Compound  Symmetry  System  Functional  Remark  Result
CrB-type VB  -  -  LDA  -  DOS near EF (about ±0.2 eV) 0.308 states/eV per atom; Fermi velocity averaged over the Fermi surface 4.011 10⁵ m/s
Ca4RhAg3  #166  -  vdW-DF-C09  -  formation energy from the elements -0.3 eV atom⁻¹
K2Te5  C2/m  -  r2SCAN  -  mh* (harmonic average over directions) 0.341 m₀
C7Cl5N  #7  -  rVV10  -  average volume per atom 18 Å³ per atom
Pt3AuZn4  P4/mmm  -  SCAN+rVV10  -  DOS near EF (about ±0.2 eV) 0.232 states/eV per atom
K3MnCl5  I4/mcm  -  PBEsol+DMFT  -  largest paramagnetic-state d-shell local moment at long times 4.834 μB; largest unscreened (instantaneous) d-shell local moment 4.851 μB
CaPbSn2O6  #25  -  PBEsol  -  me* 0.26 m₀
ThTlAuSe3  Cmcm  -  Hartree-Fock  -  median of the energy distribution of optical transitions 10.88 eV
Ca2IrInO6  #12  -  MACE-MPA-0 (machine-learned potential)  -  lowest optical-branch frequency at the BZ center (negative for an imaginary mode) 66.48 cm-1
Zr2Nb2Ge3  C2/m  +1.5% biaxial strain in the (001) plane  LDA  -  DOS near EF (about ±0.2 eV) 0.454 states/eV per atom
TaSnPtS6  #156  -  HSE06  doubtful: it includes the strain energy of another functional's geometry  formation energy from the elements -0.6 eV atom⁻¹
Ba2UCuO6  #87  -  Hartree-Fock  -  calculated Eg 12.9 eV
CrIr2  #139  -  rSCAN  -  average volume per atom 13 Å³ per atom
Fe3As2O8  #2  ε_biax = +2% in the (001) plane, all other strains zero  r²SCAN+rVV10  -  maximum local spin moment 3.502 μB
Mg2Zr2PdAuIn2  #115  -  LDA  doubtful: it includes the strain energy of another functional's geometry  formation energy from the elements -0.4 eV atom⁻¹
Ga2Al2As3Sb  #156  -  HISS  -  C13 31.89 GPa; C33 162.6 GPa; C44 37.38 GPa; νH 0.244; HV (empirical estimate) 6.892 GPa; aggregate compressional wave velocity VP 5.366 km s⁻¹
In3GaAs4  #139  -  r2SCAN  -  DOS near EF (about ±0.2 eV) 0.536 states/eV per atom
HgZn4S5  #82  -  Stillinger-Weber (force field)  -  Hill-averaged shear modulus GH 24.54 GPa; Young's modulus E in the Hill approximation 66.97 GPa; C11 111.9 GPa; C12 65.56 GPa; C13 69.22 GPa; C33 110.5 GPa
Pd2Ga3  P63/mmc  -  HSE06  -  lowest optical-branch frequency at the BZ center (negative for an imaginary mode) 65.33 cm-1
Ag2HgSnSTe3  #9  -  PET-OMAD-S (machine-learned potential)  -  average volume per atom 30 Å³ per atom
Ag3PSe4  #31  (001) biaxial strain, ε = +1.5%  HSE06  doubtful: this method may have relaxed the cell to another structure than the given one  average volume per atom 26 Å³ per atom
K2RuI6  #225  -  r2SCAN  -  average volume per atom 39 Å³ per atom
KInF3  R3  -  r2SCAN  -  formation energy from the elements -2.7 eV atom⁻¹
MgIrLi2  #139  -  HSE06  doubtful  DOS near EF (about ±0.2 eV) 0.305 states/eV per atom; Fermi velocity averaged over the Fermi surface 8.034 10⁵ m/s